crystal  symmetry  system  method  remark  result
XeF2 on Ge(100)-(2×1) with each dimer atom capped by a single H  -  coverage 0.78 per nm², reacted: split into Xe (unbound) and 2 × F (on Ge), 2 Xe-F bonds opened  RPBE-D3//r2SCAN+rVV10  not checked against measurements; other products may be lower  reaction energy for chemisorption from the gas, with reaction at the surface (negative = exothermic) -4.80 eV
bare Ru(0001)  -  reaction Ru(dmbd)(CO)3 → C9H9O3Ru* + H* (dissociative adsorption; dmbd = 2,3-dimethylbutadiene), 1.01 nm² cell  RPBE//r2SCAN+rVV10  r2SCAN+rVV10 missed its lab check on barriers; a lower path may exist  activation barrier from the adsorbed state 1.52 eV; apparent barrier referenced to separated reactants 0.81 eV
the aqueous cleavage of the Si-C bond of Si(OH)3-CH2SiH3 (a cluster model of SiC or SiCO) by water  -  2 further explicit waters, in pure water, an alternative to the lowest path found, associative path  ωB97M-V/C-PCM//B3LYP-D4  this method missed its lab check  Gibbs free energy barrier at 25 °C (largest rise from the reactants or any preceding minimum) 198.4 kJ/mol
Mo  Im-3m  Re on Mo's site at the 1/2⟨111⟩ screw dislocation, Burgers vector 1/2⟨111⟩, line along ⟨111⟩, one defect per 8.1 Å of line  r2SCAN on PBEsol geometries  this method missed its lab check in other metals  E_b to the dislocation, positive if attractive 0.09 eV
Si-doped InGaZnO4 (R3m, 11.1% of In sites substituted, 1.4×10²¹ cm⁻³)  -  crystal with Ga and Zn in separate layers, periodic array of neutral dopants, at the undoped r2SCAN lattice, no spin-orbit coupling  r2SCAN  the same calculation in HSE06 missed its lab check  BM shift (undoped host, RBA, same electron density n) 1.350 eV; optical mass m_opt of the unperturbed host bands filled to the same electron concentration 0.467 m0; unscreened Drude plasma frequency of the pure host with equivalent rigid-band electron doping 2.01 eV
BCC W(110)/BCC W(110) contact with a cubic (B1) TiN(001) interlayer 6 atomic layers thick  -  listed from the bottom up, matched at 15:12:15 surface cells, strained by up to 2.2%, each crystal's close-packed rows turned from the last one's by 8° then 8°  r2SCAN + Landauer transport  this method missed its lab check on sharp joins of pure metals; an idealized interface  resistance-area product 3.21 fΩ m²; electron reflection coefficient R (mean) 72.0 %; Landauer conductance per unit area 0.2239 ×10¹⁵ S/m²
α-quartz silicon dioxide  -  P-B pair (P(Si)–B(Si)), charge +1, spin 1/2, about C1 symmetry, nucleus: O with 1 B at 1.46 Å and 1 Si at 1.67 Å, 2.17 Å from the atom with the most spin  r2SCAN on HSE06 geometries  -  ¹⁷O quadrupole coupling constant 7.06 MHz; Voronoi atomic spin population ρ 0.400 electrons
H interstitial in amorphous Ga-Zn-O (Ga:Zn = 1:2)  -  charge +1, as a hydroxyl whose O is bonded to Zn at 1.95 Å, Zn at 2.01 Å, Zn at 2.08 Å, with the next O 2.47 Å from H  r2SCAN  a learned potential made the glass; this method's wavenumbers just missed their lab check  harmonic O-H stretching frequency 3716 cm⁻¹; r(O–H) 0.968 angstrom; q_Bader(H) 0.60 e
wurtzite GaN with Er on 16.7% of the cation sites  -  stress-free, one quasi-random Ga40Er8N48 cell  r2SCAN  the same calculation in r2SCAN+rVV10 missed its lab check  high-frequency dielectric constant perpendicular to the c axis 5.71; ε_∞ parallel to c 5.83
the Σ29 (730)[001] symmetric tilt grain boundary in rock-salt TiN  -  -  r2SCAN  not checked against measurements  GBE 1.978 J m-2; excess volume per unit area 0.81 angstrom
SiO2 film on the Si(110) substrate  -  Si atom (bonded to 4 O at 1.61 to 1.63 Å; 4.9 Å from the defect's centre; 5.0 Å into the amorphous SiO2 from the interface) at a Si dangling bond (backed by three O) (charge 0; spin moment 1 μB; 4.3 Å into the amorphous SiO2 from the interface) in a stack  r2SCAN ΔSCF on HSE06 geometries  atoms' shifts narrowly missed their lab check; one small model of the interface; the mean of any spin-split line; the frozen core made Si's shifts 12% too large in test molecules  Si 2p chemical shift relative to the same atom in the absence of the defect 0.00 eV
Cu(111) (clean surface)  -  surface Cu atom (bonded to H and 9 Cu; level with the adsorbate-free surface's top heavy atom; one of 3 alike) beside reacted HBr (split into Br (on Cu) and H (on Cu)), coverage 1.14 per nm²  PBEsol ΔSCF on r2SCAN+rVV10 geometries  other products may be lower  Cu 2p3/2 BE (vs. E_F, one-point calibration to experiment) 932.72 eV; XPS chemical shift of Cu 2p3/2 from the substrate component -0.09 eV
C40 niobium disilicide  -  -  PBEsol + Boltzmann transport  the same calculation in r2SCAN missed its lab check  a-axis phonon-limited resistivity at 673 K 104 μΩ·cm; electron-phonon resistivity at 673 K along [001] 56.7 μΩ·cm; ρ_ph,avg at 673 K (average over directions) 81.5 μΩ·cm
β-Si3N4(0001) with 6.0 NH2/nm² and 6.0 NH/nm²  -  band of the umbrella of CH3 bonded to Si (2 modes per cell) at the reacting site after the step N-H* + SiMe3Cl → N-SiMe2Cl* + CH4, 1.5 nm² cell  r2SCAN+rVV10  such values missed their lab check in r2SCAN+rVV10; the product may have lower forms  intensity-weighted average harmonic wavenumber 1263 cm⁻¹; harmonic frequency ω of the deuterated analog (D for H) 1005 cm⁻¹
a-InGaZnO4 cooled at a rate of 3 × 10¹² K/s  -  O atom (neighbours Ga at 1.86 Å (which has 3 O), Zn at 1.93 Å (4 O), In at 2.15 Å (5 O); 2.1 Å from the defect) at an O vacancy (charge 0; the missing O was bonded to 3 Ga; nearest metals Ga at 1.7 Å, Ga at 1.9 Å, Ga at 2.4 Å, Ga at 2.8 Å and Zn at 3.3 Å)  r2SCAN with half a core hole  such values missed their lab check; a learned potential made the glass  chemical shift of the O K absorption edge onset vs. the same atom with the defect absent -0.57 eV; O K-edge XAS spectral centroid relative to that of the same atom in the absence of the defect -0.21 eV
baddeleyite-type hafnia  -  B interstitial defect, charge 0, spin 1/2, about C1 symmetry, nucleus: Hf with 7 O at 2.10 to 2.21 Å and 1 B at 2.36 Å, 2.36 Å from the atom with the most spin  PBEsol on HSE06 geometries  this charge is never the stable one  Voronoi atomic spin population ρ 0.201 electrons
F on O's site in amorphous In-Ga-Zn oxide (In:Ga:Zn = 3:2:1)  -  at an O site originally bonded to Ga at 1.89 Å, Zn at 1.94 Å, In at 2.18 Å, In at 2.49 Å  DD-PBE0  a learned potential made the glass; not checked against measurements; one site in one model  reaction energy ΔE for V_O (charge 0) + ½F2 → filled site (charge +1) with E_F at the conduction band minimum (negative if favourable) -4.34 eV; reaction energy ΔE for V_O (charge +2) + ½F2 → filled site (charge +1) with E_F at the conduction band minimum (negative if favourable) -5.11 eV
product complex for the gas-phase ligand-exchange reaction Hf(CH3O)4 + Al(CH3)3 → Hf(CH3O)3(CH3) + Al(CH3O)(CH3)2  -  singlet  PBE0-D3(BJ)//ωB97X-D3(BJ)  not checked against measurements  ΔH(298 K) relative to separated reactants -171.4 kJ/mol
antipolar orthorhombic (Pbca) HfO2 with La on 6.25% of the cation sites and F on 3.12% of the anion sites  -  stress-free, one quasi-random Hf30La2O62F2 cell  r2SCAN+rVV10  -  La effective coordination number 7.0; mean bond distance of La to its bonded neighbours 2.366 angstrom; Hf effective coordination number 6.8; mean bond distance of Hf to its bonded neighbours 2.137 angstrom; O effective coordination number 3.4; mean bond distance of O to its bonded neighbours 2.141 angstrom
hydrolysis by H2O(l) of the P–O linkage in phosphosilicate glass modeled as the PO(OH)2-OSi(OH)3 cluster  -  3 further explicit waters, in pure water, an alternative to the lowest path found, direct path with no adduct  r2SCAN-D4/SMD//B3LYP-D4  this method missed its lab check  Gibbs free energy barrier at 25 °C (largest rise from the reactants or any preceding minimum) 145.2 kJ/mol
pseudomorphic GaP on Si(001)  -  Si atom (bonded to 2 P at 2.30 Å and 2 Si at 2.33 Å; at the interface) in a stack  HSE06 ΔSCF  atoms' shifts narrowly missed their lab check; one small model of the interface; the frozen core made Si's shifts 12% too large in test molecules  Si 2p binding energy shift relative to the average inside the Si layer 0.97 eV
amorphous mixed oxide of indium, gallium and zinc in the atomic proportions 2:1:2  -  In atom (bonded to 5 O; to 6 O without the defect; 2.66 Å from the defect) at an O vacancy (charge 0; the missing O was bonded to 1 In and 2 Ga; nearest metals Ga at 1.6 Å, Ga at 1.6 Å, In at 2.7 Å, Ga at 3.2 Å and Zn at 3.3 Å)  r2SCAN  such values missed their lab check, which had only other elements; a learned potential made the glass  ¹¹⁵In NMR quadrupolar coupling parameter C_Q 281 MHz; EFG asymmetry parameter η 0.61
amorphous WO3 slab with a surface OH density of 4.1 per nm², modeling the native oxide on tungsten  -  reaction [C2H5O]* + MoO2Cl2 → Cl* + [C2H5O]MoO2Cl at a full inhibitor layer of ethanol (bound by EtOH + OH* → C2H5O* + H2O; 3.4 per nm²), 1.46 nm² cell  HSE06-D3(BJ)//r2SCAN+rVV10  not checked against measurements; one patch of a glass that a learned potential made  reaction energy between isolated reactants and isolated products 1.24 eV
monoclinic HZO (HfZrO4)  Pc, no. 7  C atom occupying an O lattice site, polar orthorhombic phase, Hf and Zr in alternate (001) planes, charge -2, on the O site with 2 Hf at 2.12 to 2.24 Å and 2 Zr at 2.15 to 2.26 Å  r2SCAN  such values missed their lab check, which had only other elements  initial-state ΔE_B(Zr 3d), defective minus perfect crystal, for a single atom 2.1 Å from the defect centre (lower signed value of 2 site types there) -1.22 eV; initial-state Zr 3d core-level binding energy shift relative to the pristine crystal for an atom 2.1 Å from the defect center (higher value of 2 inequivalent site types at that distance) -1.06 eV; initial-state Zr 3d core-level shift ΔE_B with respect to the perfect crystal for the atom at 4.5 Å from the defect centre -0.42 eV